Computed values

1. YB₂C₂ in I4/mcm, in the CaB₂C₂ lattice: DFT-PBEsol density of states within about 0.2 eV of the Fermi level 0.171 states/eV per atom
2. Nb2Mo4RuPt in Pmmm: DFT (LDA) density of states within about 0.2 eV of the Fermi level 1.097 states/eV per atom
3. SrRhSn in P4/nmm, uniaxially strained by +3% along [110]: AM05 (remark: doubtful: the result may owe much to the strain of another method's geometry) density of states within about 0.2 eV of the Fermi level 0.891 states/eV per atom
4. V₃Cr in P4/mmm, in the Ta₃Cr lattice: r2SCAN+SOC (remark: doubtful) density of states within about 0.2 eV of the Fermi level 1.783 states/eV per atom, largest spin moment on one atom 0.551 μB, largest orbital moment on one atom, in size 0.013 μB
5. TiAuZnAl in Pmmm: BLYP density of states within about 0.2 eV of the Fermi level 0.654 states/eV per atom, mean Fermi velocity 3.941 10⁵ m/s
6. SrPd₂Ge₂ in I4/mmm: DFT-PBEsol density of states within about 0.2 eV of the Fermi level 0.549 states/eV per atom, Drude plasma energy (mean over directions) 5.423 eV, Drude plasma energy (in the basal plane) 5.335 eV, Drude plasma energy (along c) 5.596 eV, resistivity times mean free path, ρλ (mean over directions) 10.79 10⁻¹⁶ Ω m², resistivity times mean free path, ρλ (in the basal plane) 10.41 10⁻¹⁶ Ω m²
7. Zn₅TeSe₄ in Immm: r2SCAN+D3(BJ) density of states within about 0.2 eV of the Fermi level 0.151 states/eV per atom
8. Sc₂GaAl in Fm3̄m: DFT-HSE06 density of states within about 0.2 eV of the Fermi level 0.293 states/eV per atom, shear modulus (Hill average) 41.23 GPa, Young's modulus (Hill average) 104.9 GPa, elastic constant C11 93.45 GPa, elastic constant C12 68.43 GPa, elastic constant C44 86.27 GPa
9. Zr₃NiO in Cmcm, +1.5% biaxial strain parallel to (010), zero out-of-plane strain: optB88-vdW density of states within about 0.2 eV of the Fermi level 0.714 states/eV per atom
10. CTe in P2₁3: r2SCAN+rVV10 (remark: doubtful) density of states within about 0.2 eV of the Fermi level 0.316 states/eV per atom
11. TaW₃Nb₂ in Cmm2, in the TaW₃Mo₂ lattice: LDA (VWN) density of states within about 0.2 eV of the Fermi level 0.632 states/eV per atom
12. CsCd2 in Imma: DFT-PBEsol density of states within about 0.2 eV of the Fermi level 0.726 states/eV per atom, shear modulus (Hill average) 7.15 GPa, Young's modulus (Hill average) 18.56 GPa, Poisson's ratio (Hill average) 0.299, longitudinal speed of sound in a polycrystal 2.089 km/s, transverse speed of sound in a polycrystal 1.119 km/s
13. AuIn₂Sn in I4̄m2: mBEEF density of states within about 0.2 eV of the Fermi level 0.395 states/eV per atom, mean Fermi velocity 12.68 10⁵ m/s
14. LaPdZn₂ in R3m: optB88-vdW density of states within about 0.2 eV of the Fermi level 0.682 states/eV per atom, mean Fermi velocity 4.370 10⁵ m/s
15. D022 MoNi₃ in I4/mmm: vdW-DF2 density of states within about 0.2 eV of the Fermi level 0.888 states/eV per atom, mean Fermi velocity 2.765 10⁵ m/s
16. Ta3Cr2 in I4/mmm, on the lattice of Ta3Mo2: SCAN density of states within about 0.2 eV of the Fermi level 1.293 states/eV per atom
17. Cu₂HgPbS₂Te₂ in Fmm2: WC density of states within about 0.2 eV of the Fermi level 0.401 states/eV per atom
18. TaCrC in P3m1, -0.75% biaxial strain parallel to (112̄0): DFT-PBEsol density of states within about 0.2 eV of the Fermi level 0.425 states/eV per atom, mean Fermi velocity 3.981 10⁵ m/s, energy relative to the unstrained cell 2.316 meV/atom, mean in-plane stress, positive in tension -4.327 GPa
19. WAl3 in Pmm2: r2SCAN+D3(BJ)-ATM density of states within about 0.2 eV of the Fermi level 0.310 states/eV per atom, mean Fermi velocity 5.676 10⁵ m/s
20. Ag₄CaP₂ in R3̄m: vdW-DF-cx density of states within about 0.2 eV of the Fermi level 0.104 states/eV per atom
21. TaPd2 in Immm, -1.5% biaxial strain in the (100) plane: DFT-HSE06 density of states within about 0.2 eV of the Fermi level 0.439 states/eV per atom, mean Fermi velocity 5.626 10⁵ m/s, energy relative to the unstrained cell 4.117 meV/atom, mean in-plane stress, positive in tension -2.803 GPa
22. YRhC₂ in Amm2, +2% [010] uniaxial strain, lateral dimensions fixed: DFT-HSE06 density of states within about 0.2 eV of the Fermi level 0.116 states/eV per atom, energy relative to the unstrained cell 5.854 meV/atom, uniaxial stress, positive in tension 6.962 GPa
23. AlB₃N₃As in R3m: optB88-vdW density of states within about 0.2 eV of the Fermi level 0.102 states/eV per atom
24. Au₆LiAg in Cmmm: DFT-PBEsol density of states within about 0.2 eV of the Fermi level 0.269 states/eV per atom